Formula	Space group	System	Method	Result
ordered MgBr0.5I1.5	Pm	-	LDA	calculated width of the largest electronic gap close to E_F 3.329 eV; calculated electronic gap between occupied and empty levels 3.329 eV
Zr2MoW3O16	P1	-	HSE06	photon energy at which the absorption coefficient reaches 10 μm⁻¹ 4.955 eV; optical reflectivity at a wavelength of 589 nm 13.96 %; RI at 589 nm 2.193; 589 nm extinction coefficient 0.000; RI at 193 nm 2.703; 193 nm extinction coefficient 1.246
InGa5Al2N8	C222	-	HSE06	calculated width of the largest electronic gap close to E_F 3.043 eV; calculated electronic gap between occupied and empty levels 3.043 eV
ZrTi3Nb3	-	(001)-cut slab, ≈15-Å-thick layer with the outermost Zr substituted by Ta, indices in the ordered crystal's lattice basis	HSE06	work function 3.68 eV
SnGeSe3	P21/c	ultrathin sheet, 1 monolayer	rVV10	calculated lowest direct band-gap energy E_dir 1.164 eV
Fe11Co	P-6m2	Al_Fe center (site 6 of 6), doped with 9.09% aluminum	r²SCAN	cell parameter a 2.563 Å; c 25.76 Å; volumetric strain based on volume per atom 23.79 %
SrCaSn2Te4	P2/m	neutral Te vacancy (next to 2 Ca, 3 Sn and 1 Sr), 32-atom cell	LDA	calculated width of the largest electronic gap close to E_F 0.861 eV; calculated electronic gap between occupied and empty levels 0.861 eV
(100)-oriented Cs2SrPb2Se4 surface	C2/m	slab thickness = 8.3 Å	BEEF-vdW	VBM depth below vacuum 4.58 eV